formula & space group & system & functional & E_surf [J/m²] & measured \\
\hline
W3GeSi5 & Fmm2 & (100) surface, 4.6 Å film & PBEsol & 2.4 & - \\
hcp palladium(10-10) slab & P6_3/mmc & 7.1 Å thick & MACE-MPA-0 (machine-learned potential) & 1.3 & Pd (fcc, Fm-3m): mean surface energy 2.1 J/m² \\
Hf4CN3(11-20) slab & R-3m & 6.4 Å thick & PET-MAD-S 1.6 (machine-learned potential) & 3.1 & - \\
CuPt-type GaAs0.5Sb0.5(11-20) slab & - & 6.4 Å thick & PET-OMAD-S (machine-learned potential) & 0.5 & - \\
LiCaN(010) slab & Pnma & 7.3 Å thick & PBEsol & 1.0 & - \\
FeCoPt2 & Pmmm & (110) surface, 4.3 Å film & PBEsol & 2.0 & - \\
sinoite (disilicon dinitride oxide) & - & (010)-oriented surface, 5.5 Å thick & LDA & 2.3 & - \\
wurtzite MgTe & P63mc & (10-10) surface, 4.0 Å film & MACE-MPA-0 (machine-learned potential) & 0.3 & - \\